Computed values

Formula	Symmetry	Case	Method	Remark	Result
Hf<sub>2</sub>TiN<sub>2</sub>	C2/m, monoclinic	-	SevenNet-0 (machine-learned potential)	-	volume 13 Å3/atom
CN	Pnnm, orthorhombic	(010) facet, slab thickness = 15.8 Å	r2SCAN	doubtful	work function 4.3 eV
CuHgSI	Pna2<sub>1</sub>, orthorhombic	(010) facet, slab thickness = 12.5 Å	PET-OMat-S (machine-learned potential)	-	surface energy σ 0.2 J/m²
Ca<sub>2</sub>Cu<sub>3</sub>ZnGe<sub>4</sub>	P-4m2, tetragonal	neutral Cu vacancy (V<sub>Cu</sub>) (5-fold site), supercell of 30 atoms	PBEsol	-	DOS near E<sub>F</sub> (about ±0.4 eV) 0.344 states/eV per atom